First-principles data

Compound; Symmetry; System; Theory; Remark; Extrinsic diffusion activation energy (fixed vacancy concentration) [eV]
titanium disilicide (TiSi2); Fddd; gallium diffusion by exchange with a vacancy, replacing silicon, with a silicon-site vacancy as its partner, axes labelled in order of increasing length a, b, c; PBEsol on r²SCAN geometries; the same calculation in r2SCAN missed its lab check; 0.61
nickel monoaluminide (NiAl); Pm-3m; silicon diffusion by exchange with a vacancy, on the Al sublattice, in a pair with one Al vacancy; RPBE on r²SCAN geometries; "the same calculation in r2SCAN missed its lab check; an upper bound"; 1.58